Au2SrGe2 [P4/nmm, tetragonal] by OFR2 => density of states within about 0.2 eV of the Fermi level 0.418 states/eV per atom
SnGa2Pt7 [I4/mmm, tetragonal], (1 0 0) facet, 8.1 Å film by mBEEF (remark: doubtful: it includes the strain energy of another functional's geometry) => surface energy 1.7 J/m²
ZrB12 [Fm-3m, cubic] by r2SCAN => formation energy -0.2 eV per atom
AlInPd2 [P4/mmm, tetragonal], (1 1 0) facet, 4.3 Å film by PBEsol => surface energy 1.2 J/m²
Rh3Ir2 [P21/m, monoclinic] by PBEsol => elastic Debye temperature 479.4 K
Si2N2O [Cmc21], Co substituting for Si, 1 in 16 by MS1 => net spin moment of the cell 5 μB, largest spin moment on one atom 3.023 μB
Ti2C [I41/amd, tetragonal], Mg_Ti defect, 1 in 16 by r2SCAN => density of states within about 0.4 eV of the Fermi level 0.555 states/eV per atom
BiAg2BaAs [P4/nmm, tetragonal], Rb_Ba defect, 1 in 8 by LDA (remark: doubtful: it includes the strain energy of another functional's geometry) => substitution energy 1.7 eV